Simulation summary

| Crystal | Space group | Functional | Nearest-neighbour bond length d(H–O) [angstrom] | Nearest-neighbour bond length d(N–H) [angstrom] | Nearest-neighbour bond length d(H–C) [angstrom] | Nearest-neighbour bond length d(N–O) [angstrom] | First-neighbor distance r(C–C) [angstrom] | Nearest-neighbour bond length d(Ni–O) [angstrom] |
|---|---|---|---|---|---|---|---|---|
| C26H32N6NiO8 | P-1 | r2SCAN+rVV10 | 0.98 | 1.02 | 1.08 | 1.23 | 1.39 | 2.04 |